Computed values

Crystal & Symmetry & System & Functional & Remark & Result & lab value \\
\hline
RuAsP(1 0 0) slab & Pmn2₁ & 4.4 Å thin film & DFT-PBEsol & - & work function 4.63 eV & - \\
Ge₂Si & P1̄ & Va_Si[0] defect (next to 4 Ge), 24 atoms/cell & rSCAN & - & calculated occupied-unoccupied gap 0.000 eV & - \\
ordered Ge₀.₅Si₀.₅P & Cm & freestanding sheet, 3L & PBEsol+D3 & doubtful & EA 4.47 eV & - \\
w-aluminum nitride & - & - & DFT (r2SCAN) & - & calculated minimum direct band gap 4.691 eV & band gap 6.0 eV (wurtzite, 300 K) \\